Computed values

compound	space group	case	functional	remark	result
O vacancy with 2 H atoms added near the interface between amorphous Al2O3 and β-Ga2O3(-201)	-	within non-crystalline Al2O3, 0.7 Å from interface no. 2	DFT (r2SCAN)	one site in one model; shallow levels aren't counted; the passivant doesn't stay bonded at the defect; its depth differs with its charge	stable charge with the Fermi level at the VBM of β-Ga2O3 4 e; stable charge with the Fermi level at the CBM of β-Ga2O3 2 e
a-InZnO (In:Zn = 1:3)	-	Zn atom (bonded to 4 O at 1.95 to 2.07 Å), defect-free, melt-quenched sample 7	r2SCAN with semicore states	such values missed their lab check; a learned potential made the glass	quadrupole coupling C_Q of ⁶⁷Zn -21.1 MHz
the reaction PFO* → PF* + O* on Co(0001)	-	-	r2SCAN+rVV10//rev-vdW-DF2	not checked against measurements	reaction energy (each species adsorbed separately) -0.05 eV
reaction Al(N(CH3)2)3* → Al(N(CH3)2)2* + N(CH3)2* on Al-terminated θ-CuAl2(001) precovered with 2.2 dmap per nm²	-	1.83 nm² cell, dmap: 1-dimethylamino-2-propoxide	r2SCAN+rVV10//rev-vdW-DF2	the same calculation in rev-vdW-DF2 missed its lab check on clean surfaces' barriers; the layer rearranges into a higher form than its reference, and a lower one may exist; the surface itself rearranges	activation barrier from the adsorbed reactant 1.59 eV
SnSSe (Se-Sn-S from the bottom) on ZrS2 bilayer sliding from AbC AcB to AbC BaC stacking	-	stacking order: bottom → top, anions: uppercase, in-plane lattices: strained to match	HSE06-D3(BJ) on r2SCAN+rVV10 geometries	not checked against measurements	change in the electrostatic potential step (vacuum above minus below) -36.6 mV; switchable 2D polarization (half the magnitude of the change in the vertical dipole per area) 0.162 pC/m
beta-Si3N4	P63/m	Pd on Si's site, charge 0, spin 1, about C1 symmetry, nucleus: N with 2 Si at 1.69 Å and 1 Pd at 1.95 Å, 1.95 Å from the atom with the most spin	PBEsol on HSE06 geometries	the ground state is unsure; the sign means little, as η is near 1	quadrupole coupling eQVzz/h of ¹⁴N -1.80 MHz
wurtzite AlN	P63mc	P on Al's site, net spin 1 μB at charge +1 and 0 μB at charge 0, in a metastable form at charge 0	hybrid DFT (HSE06)	one charge is never the lowest (negative U); such energies were too low in their lab check	vertical photoionization energy (electron release from charge 0) 4.17 eV; vertical emission energy if radiative (hole capture at charge 0) 1.42 eV
(0001)-oriented wurtzite Al0.67Sc0.33N between short-circuited titanium-terminated TiN(111) electrodes	-	8 cation planes thick, ordered alloy with zigzag chains of the rarer cation, rock-salt TiN strained to fit the film, abrupt single-domain model, with Al in place of all the outermost cations at its top interface, at the bottom electrode	LDA on r2SCAN+rVV10 geometries	the same calculation in r2SCAN+rVV10 missed its lab check; the electrode is strained by up to 5.6%; includes any change in the interface's bonding	change in the electron barrier on polarization switching (pointing away from the electrode minus toward it) -1.09 eV
(V_N + F) near the interface of polar-oriented GaN with overlying Si3N4	-	1.2 Å deep in a-Si3N4 on Ga-face GaN (0001), interface 1	hybrid DFT (HSE06)	one site in one model; not checked against measurements	binding energy (positive if bound) relative to a free F atom (charge +2 before and after) 6.55 eV; binding energy (positive if bound) relative to a free F atom (charge +1 before and after) 4.50 eV; binding energy (positive if bound) relative to a free F atom (charge 0 before and after) 5.20 eV; binding energy (positive if bound) relative to a free F atom (Fermi level at the VBM of GaN) 5.39 eV; binding energy (positive if bound) relative to a free F atom (Fermi level at mid-gap of GaN) 5.50 eV; binding energy (positive if bound) relative to a free F atom (Fermi level at the CBM of GaN) 4.89 eV
As1 Ga1	-	Ta interstitial, charge +2, spin 3/2, about Td symmetry, nucleus: As with 4 Ga at 2.45 to 2.46 Å, 6.34 Å from the atom with the most spin, mean of 24 alike	r2SCAN on HSE06 geometries	the isotropic part lacks core polarization; in a test radical the isotropic part was over 25% off the all-electron value	isotropic ⁷⁵As hyperfine coupling a 2.33 MHz; axial ⁷⁵As hyperfine coupling b (A∥ = a + 2b) 0.42 MHz
single layer of SnS-type PbSnSSe with Sn and S in the upper sublayer and Pb and Se in the lower sublayer	-	initialized with a polar distortion and relaxed	r2SCAN+rVV10	not checked against measurements; another form is lower than the polar one	lattice constant along the armchair axis 4.421 Å; lattice constant along the zigzag axis 4.165 Å; thickness between its outer atomic planes 2.93 Å; polar displacement of the metals along the armchair axis 0.323 Å; in-plane 2D polarization 243 pC/m; electrostatic potential step (vacuum above minus below) -0.712 V
hydroxylated α-Al2O3(0001) surface with 15.3 bridging OH groups per nm²	-	C atom (in a molecule with no bond to the surface; bonded to H and 2 N; C-N 1.33 to 1.34 Å) of intact adsorbed 1,2,4-triazole, adsorbed at an areal density of 0.73/nm²	r2SCAN ΔSCF on r2SCAN+rVV10 geometries	not checked against measurements	core-level C 1s binding-energy shift (relative to C bonded to H and 2 N in gaseous triazole, 1.32 and 1.34 Å from its heavy neighbours) -1.49 eV; initial-state part of the C 1s shift (relative to C bonded to H and 2 N in gaseous triazole, 1.32 and 1.34 Å from its heavy neighbours) -0.58 eV; final-state (screening) part of the C 1s shift (relative to C bonded to H and 2 N in gaseous triazole, 1.32 and 1.34 Å from its heavy neighbours) -0.91 eV
hydroxylated wurtzite ZnO(0001), with 5.6 bridging OH per nm²	-	In atom (in C5H13InNO; bonded to C and O, and to 2 O of the surface) of the adsorbed product of the step O-InMe(dmp)* + H2O → O-In(OH)(dmp)* + CH4 (earlier: InMe2(dmp) binds at O-H and loses Me as CH4; dmp = 3-dimethylaminopropyl), coverage 0.92 per nm²	r2SCAN ΔSCF on r2SCAN+rVV10 geometries	its lab check passed, but had no case like this; the slab has an unscreened polarization field; the slab's own field lowers the top's lines by roughly 0.2 eV against the substrate's; its calibration, in a metal, may not carry over; the product may have lower forms	core-level In 3d5/2 binding energy (from the vacuum level of the adsorbate-free surface, calibrated to one measured line) 447.42 eV
a-InZnO (In:Zn = 5:1)	-	O atom (bonded to 4 In at 2.10 to 2.43 Å), defect-free, melt-quenched sample 3	r2SCAN with semicore states	such values missed their lab check; a learned potential made the glass	quadrupole coupling C_Q of ¹⁷O 4.82 MHz
gas-phase reaction [AlH2Me]2 → 2 AlH2Me	-	-	PBE0-D3(BJ)	not checked against measurements	reaction entropy at 298 K and 1 bar 177 J/(mol K)
H-terminated Si(100)-(2×1) (one H per dimer atom)	-	band of the antisymmetric Al-C stretch of CH3 bonded to Al (one mode per cell) at the reacting site after the step Si-H* + AlMe3 → Si-AlMe2* + CH4, cell area 1.2 nm²	r2SCAN+rVV10	not checked against measurements; the product may have lower forms	infrared intensity (per cell, field normal to the surface) 0.2 km/mol